Computed values

ωB97X-D3(BJ) run on gaseous RhH(PF3)⁺, doublet, cation of: hydrido(trifluorophosphine)rhodium finished: rhodium–hydrogen distance = 1.510 Å, rhodium–phosphorus distance = 2.155 Å, H-Rh-P bond angle = 78 deg
ωB97X-D3(BJ) run on gas-phase ligand-exchange reaction Rh(CH2CHCH2)3 + AlH(CH3)2 → RhH(CH2CHCH2)2 + Al(CH2CHCH2)(CH3)2 finished: length of the newly formed Rh–H bond in the first product = 1.52 Å, Rh–H Mayer bond order in the first product (new bond) = 0.86, net atomic charge of Rh in the first product by Hirshfeld partitioning = 0.29 e, distance between the newly bonded Al and C atoms in the second product = 2.00 Å, Mayer bond index for the Al-C bond formed in the second product = 1.48, Hirshfeld atomic charge of Al in the second reaction product = 0.49 e
ωB97X-D3(BJ) run on gaseous RhHCl2⁺, quartet, rearranged, cation of: dichlorohydridorhodium finished: rhodium–hydrogen distance = 3.024 Å, minimum internuclear distance r_min(Rh–Cl) = 2.135 Å
ωB97X-D3(BJ) run on gas-phase ligand-exchange reaction Rh(CH2CHCH2)3 + BH3 → RhH(CH2CHCH2)2 + BH2CH2CHCH2 finished: length of the newly formed Rh–H bond in the first product = 1.52 Å, Rh–H Mayer bond order in the first product (new bond) = 0.86, net atomic charge of Rh in the first product by Hirshfeld partitioning = 0.29 e, distance between the newly bonded B and C atoms in the second product = 1.57 Å, Mayer bond index for the B-C bond formed in the second product = 1.07, Hirshfeld atomic charge of B in the second reaction product = 0.10 e